First-principles data

* Pca2_1 ZrO2 (101) slab in vacuum (4 cation layers), bare slab, polar direction along c: r2SCAN on r2SCAN+rVV10 geometries (remark: not checked against measurements; includes the effect of the field from its faces' net charge) surface excess energy per unit area relative to the parent crystal, averaged over both sides 1.741 J/m², relative energy with the bulk monoclinic (P21/c) phase set to zero 1057.5 meV per cation
* suspended 5-cation-layer-thick membrane cut parallel to the (011) plane of polar orthorhombic HfO2 (Pmn2_1), indexed on a 3.4 × 5.1 × 3.8 Å cell, with 1 × (OH⁻ added on the positive face and H⁺ added on the negative face) per 43 Å² cell, faces named by its polarization as cut: one-shot HSE06 on r2SCAN+rVV10 orbitals and geometries (remark: not checked against measurements; the film left that phase as it relaxed, and what it became depends on the search) surface excess energy per unit area relative to the parent crystal and gaseous H2O at 0 K, averaged over both sides 0.830 J/m², energy with respect to the bulk monoclinic (P21/c) phase and isolated H2O at 0 K 361.1 meV per cation
* a free-standing (112) film of 4 cation layers cut from tetragonal (P42/nmc) Hf0.5Zr0.5O2, indexed on a 3.6 × 3.6 × 5.2 Å cell, Hf and Zr in alternate planes, bare: one-shot HSE06 on r2SCAN+rVV10 orbitals and geometries (remark: not checked against measurements; the film left that phase as it relaxed, and what it became depends on the search) surface excess energy per unit area relative to the parent crystal, averaged over both sides 1.325 J/m², relative energy with the bulk monoclinic (P21/c) phase set to zero 884.3 meV per cation